Computed values

r²SCAN gives a disordered solid solution of Sn0.381Ti0.619O2 (space group P4_2/mnm) an energy of mixing of 24.2 meV atom⁻¹, a regular-solution interaction parameter of 0.308 eV per shared site, a volumetric mass density of 5.33 g/cm^3 and a unit-cell volume increase over the Vegard value of 0.6 %.
HSE gives V_Sb in CuSrSbOSe2 (space group P2_1/m) a charge-state transition level (-/3-) referenced to the VBM of 0.77 eV and a charge-state transition level (-/3-) under the CBM of 1.10 eV.
r²SCAN gives the (112) surface of α-ThSi2-type LaSi2 (space group I41/amd) (ending in Si over La) a tensile surface stress τ averaged over in-plane directions of 1.5 N/m.
r2SCAN+rVV10 predicts that the (001) facet of chalcopyrite ZnGeSb2 (terminated by half a layer of Sb, with ZnGe beneath) has a theoretical forbidden gap width at the crystal surface of 0.23 eV.
r²SCAN gives the (112) facet of BiGaNi2Zr2 (space group I-42d) (GaBi-terminated, with 2 Ni beneath, from the bulk band edges) an ionization potential (IP) of 5.0 eV.
HSE gives the (001) facet of Ga2Cu2TeS3 (space group C2) (Cu-terminated, with Te beneath, from the bulk band edges) a CBM depth below vacuum of 3.7 eV.
r²SCAN predicts that the (111) facet of ordered CoGa0.5Al0.5 (space group Fm-3m) (terminated by half a layer of Co, with Ga beneath) has a WF of 4.5 eV.
r²SCAN gives the (102) facet of CuEuOSe (space group P4/nmm) (CuO-terminated, with Se beneath) an on-site magnetic moment μ of the outermost Eu atoms of 6.17 Bohr magnetons.
r²SCAN gives the (001) facet of Fe2Sr2OSe2F2 (space group I4/mmm) (terminated by half a layer of Se, with Sr beneath, from the bulk band edges) an ionization potential (IP) of 5.3 eV.
r2SCAN+rVV10 gives UHI2 (space group R3m) a 1L electron affinity of 3.36 eV, a vertical distance between the top and bottom atoms of a layer of 4.35 Å, a relaxation strain of the exfoliated layer of 0.0 %, a d_interlayer (bulk) of 7.79 Å and a shortest interlayer contact of 4.16 Å.
PBE0 predicts that the (Sr_La–V_La) defect complex in rhombohedral perovskite LAO (remark: Sr_La–v_La(-2) has rearranged away from the named sites; the host may rearrange around Sr_La–v_La(-2)) has a pairing energy ((Sr_La–V_La)′′ formed from Sr_La′ + V_La′, positive if bound) of 0.05 eV.
r2SCAN+rVV10 predicts that the (0001) facet of tetradymite-type Bi2TeSe2 (Se-terminated, with Bi beneath, from the bulk band edges) has an ionization potential (IP) of 5.8 eV.
r²SCAN gives a neutral Nb vacancy in D022 NbPd3 (space group I4/mmm) (Nb-rich) an energy of formation of 2.6 eV.
r²SCAN gives the (101) facet of CuYOTe (space group P4/nmm) (Te-terminated, with CuO beneath, from the bulk band edges) an ionization potential (IP) of 4.8 eV.
r2SCAN with HSE06 band edges gives Ba on Hf's site in Ba2HfO4 (space group I4/mmm) (remark: further charges may be stable) a number of unpaired electrons in the 0 charge state of 0.00, a number of unpaired electrons in the -1 charge state of 1 and a number of unpaired electrons in the -2 charge state of 0.00.
r2SCAN with HSE06 band edges gives interstitial Mg in monoclinic HfO2 (space group P21/c) (remark: further charges may be stable) a charge-state transition level (2+/+) referenced to the VBM of 4.82 eV and a charge-state transition level (2+/+) under the CBM of 0.87 eV.